Relaxed structures from a DFT study of one impact of a neutral 25 eV O atom on bare Cu(111); incident along the normal, aimed at a point 0.1 Å from the highest Cu atom, on a line that passes 0.10 Å from Cu at the top and 1.36 Å from Cu 2.1 Å below the top

They can include metastable forms, forms that only their symmetry keeps from distorting, and reference structures, such as a clean host or a free molecule. Many lattices were held, and may come from another functional. Learned potentials proposed many of the starting structures, and made any amorphous part.

A slab after an impact (155 Cu atoms), relaxed in r2SCAN with the first 31 atoms held:
155
Lattice="13.0813 5.035 0 -10.9011 8.8113 0 0 0 22.2" pbc="T T F"
Cu 0.727 1.259 2
Cu -1.453 2.518 2
Cu 2.907 2.518 2
Cu -3.634 3.776 2
Cu 0.727 3.776 2
Cu 5.087 3.776 2
Cu 9.448 3.776 2
Cu -5.814 5.035 2
Cu -1.454 5.035 2
Cu 2.907 5.035 2
Cu 7.267 5.035 2
Cu 11.628 5.035 2
Cu -3.634 6.294 2
Cu 0.727 6.294 2
Cu 5.087 6.294 2
Cu 9.448 6.294 2
Cu -5.814 7.552 2
Cu -1.454 7.552 2
Cu 2.907 7.552 2
Cu 7.267 7.553 2
Cu -7.994 8.811 2
Cu -3.634 8.811 2
Cu 0.727 8.811 2
Cu 5.087 8.811 2
Cu -5.814 10.07 2
Cu -1.453 10.07 2
Cu 2.907 10.07 2
Cu -3.634 11.329 2
Cu 0.727 11.329 2
Cu 5.087 11.329 2
Cu 2.907 12.587 2
Cu -0.73 1.258 4.081
Cu -2.916 2.514 4.084
Cu 1.451 2.515 4.082
Cu 5.821 2.52 4.08
Cu -0.726 3.782 4.082
Cu 3.633 3.778 4.08
Cu 7.992 3.779 4.078
Cu -2.907 5.028 4.083
Cu 1.458 5.037 4.081
Cu 5.808 5.033 4.085
Cu 10.178 5.031 4.083
Cu -5.083 6.295 4.081
Cu -0.735 6.298 4.079
Cu 3.634 6.303 4.09
Cu 7.992 6.293 4.086
Cu -7.261 7.542 4.082
Cu 1.452 7.546 4.089
Cu 5.818 7.549 4.1
Cu -2.908 7.552 4.077
Cu -9.442 8.81 4.081
Cu -5.093 8.812 4.079
Cu -0.722 8.816 4.081
Cu 3.632 8.809 4.101
Cu 7.984 8.815 4.091
Cu -7.266 10.073 4.079
Cu -2.906 10.062 4.078
Cu 1.461 10.062 4.089
Cu 5.808 10.058 4.095
Cu -0.732 11.326 4.082
Cu 3.635 11.327 4.088
Cu 1.455 12.575 4.084
Cu 2.181 1.255 6.157
Cu -0.002 2.518 6.158
Cu 4.356 2.516 6.155
Cu -2.19 3.778 6.161
Cu 2.182 3.785 6.158
Cu 6.541 3.774 6.157
Cu -4.37 5.028 6.163
Cu 0 5.032 6.156
Cu 4.368 5.037 6.166
Cu 8.714 5.029 6.158
Cu -6.544 6.291 6.166
Cu -2.178 6.298 6.154
Cu 2.181 6.298 6.17
Cu 6.536 6.3 6.18
Cu 10.899 6.288 6.159
Cu -8.719 7.541 6.16
Cu -4.358 7.545 6.154
Cu 4.355 7.546 6.197
Cu 8.717 7.547 6.172
Cu 0.003 7.553 6.161
Cu -6.535 8.811 6.155
Cu -2.188 8.811 6.154
Cu 2.182 8.812 6.193
Cu 6.536 8.806 6.202
Cu -4.361 10.071 6.154
Cu 0.002 10.057 6.163
Cu 4.365 10.059 6.19
Cu -2.175 11.329 6.153
Cu 2.184 11.318 6.172
Cu 0.006 12.579 6.163
Cu 2.182 13.842 6.158
Cu 0.725 1.257 8.233
Cu -1.457 2.51 8.235
Cu 2.911 2.519 8.23
Cu -3.642 3.77 8.242
Cu 0.72 3.78 8.232
Cu 5.088 3.782 8.233
Cu 9.452 3.761 8.229
Cu -1.459 5.031 8.229
Cu 2.905 5.034 8.243
Cu 7.273 5.032 8.243
Cu 11.629 5.03 8.237
Cu -3.642 6.294 8.23
Cu 0.729 6.302 8.242
Cu 9.438 6.287 8.24
Cu -5.817 7.545 8.232
Cu -1.454 7.544 8.231
Cu -7.997 8.809 8.231
Cu -3.63 8.811 8.229
Cu -5.812 10.064 8.229
Cu -1.452 10.063 8.231
Cu -3.64 11.325 8.229
Cu 0.733 11.324 8.243
Cu 2.917 12.573 8.24
Cu -5.812 5.024 8.267
Cu 5.084 6.294 8.279
Cu 2.913 7.547 8.291
Cu 7.258 7.54 8.29
Cu 0.724 8.807 8.269
Cu 5.083 8.812 8.3
Cu 2.903 10.055 8.29
Cu 5.087 11.318 8.256
Cu -0.73 1.257 10.316
Cu -2.923 2.507 10.316
Cu 1.451 2.513 10.306
Cu 5.82 2.516 10.307
Cu -0.731 3.777 10.31
Cu 3.633 3.772 10.31
Cu 7.995 3.769 10.31
Cu -2.908 5.027 10.307
Cu 1.453 5.032 10.315
Cu 5.807 5.025 10.328
Cu 10.178 5.028 10.309
Cu -5.081 6.298 10.319
Cu -0.737 6.294 10.313
Cu -7.264 7.544 10.312
Cu -2.908 7.55 10.308
Cu -9.45 8.806 10.31
Cu -5.093 8.81 10.306
Cu -0.724 8.813 10.325
Cu -7.268 10.067 10.307
Cu -2.906 10.058 10.308
Cu -0.737 11.321 10.316
Cu 1.452 12.571 10.316
Cu 3.632 6.295 10.378
Cu 7.994 6.276 10.369
Cu 1.448 7.54 10.373
Cu 5.82 7.544 10.386
Cu 3.63 8.806 10.392
Cu 7.988 8.813 10.371
Cu 1.451 10.063 10.379
Cu 5.81 10.064 10.381
Cu 3.633 11.329 10.367
